DFT results

Calculations on CuGa2Te4 in P-42m with PET-MAD-S 1.6 (machine-learned potential) yield a lowest ω_opt(Γ) (< 0 if imaginary) of 62.45 cm-1.